Simulation summary

| Compound | Space group | System | Functional | Remark | Result |
|---|---|---|---|---|---|
| ordered AlP₀.₅As₀.₅ | P3m1, no. 156 | under +2.4% shear between [11̄00] and [0001] | MACE-MPA-0 (machine-learned potential) | - | strain-induced change in total energy 1.205 meV atom⁻¹; shear stress τ 0.727 GPa |
| CoNiSi2 | Pmn21 | +3% biaxial strain in the (100) plane | SevenNet-l3i5 (machine-learned potential) | doubtful: it relaxed to a cell whose proportions differ from the given one's by over 8% | strain-induced change in total energy 7.445 meV atom⁻¹; mean in-plane normal stress in the tension-positive convention 3.930 GPa |
| SrBaHf₂O₆ | P4/mmm, no. 123 | -0.8% (110) biaxial strain | CHGNet 0.3.0 (machine-learned potential) | - | strain-induced change in total energy 1.586 meV atom⁻¹; mean in-plane normal stress in the tension-positive convention -2.221 GPa |
| Cu5Zn8 | I-43m | +1% biaxial strain in the (001) plane, other dimensions held | DFT (PBE) | - | strain-induced change in total energy 1.685 meV atom⁻¹; mean in-plane normal stress in the tension-positive convention 2.354 GPa |
| CdZnSSe | P3m1 | +1.12% shear strain between [0001] and [11-20] | PET-MAD-S 1.6 (machine-learned potential) | - | strain-induced change in total energy 0.155 meV atom⁻¹; shear stress τ 0.188 GPa |
| t-selenium | - | -3.6% (101̄0) biaxial strain | PBE+D3 | - | strain-induced change in total energy 12.26 meV atom⁻¹; mean in-plane normal stress in the tension-positive convention -2.052 GPa |
| InGaZnO4 | R3m | +2% biaxial strain in the (0001) plane | CHGNet 0.3.0 (machine-learned potential) | - | strain-induced change in total energy 5.892 meV atom⁻¹; mean in-plane normal stress in the tension-positive convention 3.617 GPa |
| TaNbSb₂O₁₀ | Pm, no. 6 | +2.4% (001) biaxial strain | DFT (PBEsol) | - | strain-induced change in total energy 14.66 meV atom⁻¹; mean in-plane normal stress in the tension-positive convention 7.764 GPa |